## CH<sub>3</sub>-terminated amorphous SiO<sub>2</sub> (4.1 Si-CH<sub>3</sub> nm⁻²), C atom (in C2H5; bonded to 3 H and C) of reacted AlEt3 (split into C4H10Al (on O) and C2H5 (on Si)), coverage 0.69 per nm²
PBEsol ΔSCF on r2SCAN+rVV10 geometries results
remark: its lab check passed, but had no case like this; one small patch, and a learned potential made the glass; other products may be lower
C 1s XPS peak position on a binding-energy scale zeroed at the adsorbate-free surface's vacuum level and calibrated with one measured line: 289.99 eV

## H/Ru(0001) (1 ML, fcc hollow), C atom (in CH4, which has no bond to the surface; bonded to 4 H) of reacted CH3 (turned into CH4 (with H from the slab, with no bond to the surface)), coverage 0.99 per nm²
PBEsol ΔSCF on r2SCAN+rVV10 geometries results
remark: other products may be lower
C 1s binding energy (referenced to the Fermi level, calibrated to one measured line): 283.97 eV

## gaseous ethyldimethylamine (NEtMe2), C atom (bonded to 3 H and N; one of 2 alike), isolated molecule
HSE06 ΔSCF on r2SCAN+rVV10 geometries results
vacuum-referenced C 1s core-level binding energy calibrated against one experimental peak: 291.17 eV
C 1s XPS peak shift in binding energy, referenced to C with 4 bonded H neighbours in CH<sub>4</sub> vapour: 0.33 eV

## bare C54-TiSi2(001), C atom (bonded to 2 H, C and Al; one of 2 alike) of intact adsorbed AlEt3, coverage 0.64 per nm²
RPBE ΔSCF on r2SCAN+rVV10 geometries results
remark: its lab check passed, but had no case like this; the thin slab distorts; the surface is metastable, as it has a lower form
C 1s binding energy (referenced to the Fermi level, calibrated to one measured line): 283.71 eV

## β-Si<sub>3</sub>N<sub>4</sub> (0001) with surface densities of 6.0 nm⁻² for NH<sub>2</sub> and 6.0 nm⁻² for NH, C atom (in C8H24N4Ta; bonded to 3 H and N; one of 8 alike) of the adsorbed product of the step N-H* + Ta(NMe2)5 → N-Ta(NMe2)4* + HNMe2, coverage 0.67 per nm²
PBEsol ΔSCF on r2SCAN+rVV10 geometries results
remark: its lab check passed, but had no case like this; the product may have lower forms
C 1s XPS peak position on a binding-energy scale zeroed at the adsorbate-free surface's vacuum level and calibrated with one measured line: 289.40 eV

## amorphous Al<sub>2</sub>O<sub>3</sub> with a surface OH density of 7.2 nm⁻², C atom (bonded to 2 H, C and Ru) of intact adsorbed RuCpEt(CO)2, coverage 0.90 per nm²
r2SCAN ΔSCF on r2SCAN+rVV10 geometries results
remark: its lab check passed, but had no case like this; one small patch, and a learned potential made the glass; the surface is metastable, as it has a lower form
C 1s XPS peak position on a binding-energy scale zeroed at the adsorbate-free surface's vacuum level and calibrated with one measured line: 289.27 eV

## bare (110) face of RuAl, C atom (bonded to 2 H, C and Al, and to Ru of the surface; C-C 1.53 Å, C-Al 2.01 Å, C-surface Ru 2.52 Å) of intact adsorbed AlEt3, coverage 1.00 per nm²
PBEsol ΔSCF on r2SCAN+rVV10 geometries results
remark: its lab check passed, but had no case like this
C 1s binding energy (referenced to the Fermi level, calibrated to one measured line): 283.55 eV

## OH-terminated m-HfO<sub>2</sub>(-111) (terminal OH: 2.3 nm⁻², bridging OH: 2.3 nm⁻²), C atom (bonded to 3 H and S) of intact adsorbed MeSO3H, coverage 0.76 per nm²
r2SCAN ΔSCF on r2SCAN+rVV10 geometries results
remark: its lab check passed, but had no case like this; at best metastable, as a reacted form is lower
C 1s XPS peak position on a binding-energy scale zeroed at the adsorbate-free surface's vacuum level and calibrated with one measured line: 292.23 eV

## bare W(110), C atom (bonded to 2 O, and to 2 W of the surface) of intact adsorbed CO2, coverage 0.88 per nm²
RPBE ΔSCF on r2SCAN+rVV10 geometries results
remark: its lab check passed, but had no case like this; at best metastable, as a reacted form is lower
C 1s binding energy (referenced to the Fermi level, calibrated to one measured line): 285.75 eV

## Si(100)-(2×1), with one H on each dimer atom, C atom (in C11H21O2; bonded to 4 C; one of 2 alike) of reacted 2,2,6,6-tetramethyl-3,5-heptanedione (enol) (turned into C11H21O2 (with H from the slab, on Si)), coverage 0.42 per nm²
PBEsol ΔSCF on r2SCAN+rVV10 geometries results
remark: its lab check passed, but had no case like this; other products may be lower
C 1s XPS peak position on a binding-energy scale zeroed at the adsorbate-free surface's vacuum level and calibrated with one measured line: 289.64 eV

## 0.25 ML O(fcc)/Ir(111)-(2×2), C atom (bonded to 3 H and C; one of 2 alike) of intact adsorbed acetylacetone (enol), coverage 0.98 per nm²
PBEsol ΔSCF on r2SCAN+rVV10 geometries results
remark: its lab check passed, but had no case like this; a bond of the surface opens
C 1s binding energy (referenced to the Fermi level, calibrated to one measured line): 284.21 eV

## clean surface of InGaZnO<sub>4</sub> in the amorphous phase, C atom (bonded to 3 H and N; one of 8 alike) of intact adsorbed Ti(NMe2)4, coverage 0.86 per nm²
HSE06 ΔSCF on r2SCAN+rVV10 geometries results
remark: its lab check passed, but had no case like this; one small patch, and a learned potential made the glass; at best metastable, as a reacted form is lower
C 1s XPS peak position on a binding-energy scale zeroed at the adsorbate-free surface's vacuum level and calibrated with one measured line: 291.24 eV